r2SCAN meta-GGA run on Hf2Ru5SiB2 (No. 127) finished: interband ε2 (3 eV) = 20, interband ε2 (5 eV) = 13